{"formula": "CeAl2", "sg": "Fd-3m", "xc": "r2SCAN", "crystal cohesive energy [eV atom⁻¹]": 4.24}
{"formula": "YCl3", "sg": "C2/m", "xc": "r2SCAN+rVV10", "computed bandgap energy [eV]": 5.0}
{"formula": "RbY(TeO3)2", "sg": "Pnma", "xc": "r2SCAN+rVV10, corrected for spin-orbit coupling", "computed bandgap energy [eV]": 3.3}
{"formula": "CdCl2", "sg": "R-3m", "xc": "LAK", "cell parameter a [angstrom]": 3.929, "cell length c [angstrom]": 17.460, "experiment": "a = 3.845, c = 17.457 Å (CdCl2 type)"}